TiPt2 (Immm, orthorhombic), (010) facet, thickness t = 9.4 Å by HSE06 → work function 4.53 eV
InSnSb (R3m, rhombohedral), (11-20) facet, thickness t = 8.5 Å by HSE06 → work function 4.41 eV
arsenic trioxide (C2, monoclinic), As-site Pb, 1/12 substitution by SevenNet-l3i5 (machine-learned potential) (remark: doubtful: it includes the strain energy of another functional's geometry) → substitution energy 0.71 eV
SrInN (P4/nmm, tetragonal), (100) facet, thickness t = 5.8 Å by HSE06 (remark: doubtful: this k-mesh is coarse for a metal) → electron affinity 3.38 eV
Pt2Al, film with its surfaces parallel to the (100) planes, t ≈ 11 Å, outermost Pt atoms replaced with Ir by HISS → calculated band gap 0.00 eV
Nb2CSSe (P3m1, trigonal) by LDA → density of states within about 0.2 eV of the Fermi level 0.238 states/eV per atom
Ir2Rh (I41/amd, tetragonal), (001) facet, thickness t = 11.4 Å by optB88-vdW → density of states within about 0.2 eV of the Fermi level 1.131 states/eV per atom
CsRbSb2S4 (C2), neutral Sb vacancy (2-fold site), 32-atom cell by HSE06 (remark: doubtful: a hybrid seldom loses a moment, so this one has probably kept a false state from its start) → calculated widest gap near the Fermi level 1.967 eV, calculated gap between filled and empty levels 0.000 eV, net spin moment of the cell 0.000 μB, largest spin moment on one atom 0.000 μB
Zr5AlSn3 (P63/mcm, hexagonal), neutral missing Zr atom (7-fold site), 36 atoms per supercell by HISS → density of states within about 0.4 eV of the Fermi level 0.530 states/eV per atom
Cs4CaF5 (I4/m, tetragonal), (001) facet, thickness t = 9.0 Å by GAM → density of states within about 0.2 eV of the Fermi level 0.271 states/eV per atom
Sc5Sn3 (P63/mcm), Ga substituting for Sn, 1 in 12 by r²SCAN → substitution energy 0.37 eV
Co2NiCu5 (Pmm2, orthorhombic) by PBEsol → lattice constant a 2.471 Å, lattice constant b 4.066 Å, lattice constant c 8.722 Å
Cs2PdBi2 (C2/c, monoclinic), Cs-site Ba (18-fold site), 1/12 substitution by HSE06 → calculated widest gap near the Fermi level 0.855 eV, calculated gap between filled and empty levels 0.000 eV
KBPO4F (Cc, monoclinic), B-site Al, 1/6 substitution by HSE06 → calculated widest gap near the Fermi level 7.694 eV, calculated gap between filled and empty levels 7.694 eV
kesterite CZTS, Sn-site Cd, 1/4 substitution by TM (remark: doubtful: it includes the strain energy of another functional's geometry) → substitution energy 0.68 eV
Heusler ZrAu2In (Fm-3m), Pt substituting for Au, 1 in 16 by r²SCAN+D3(BJ)-ATM (remark: doubtful) → substitution energy -0.98 eV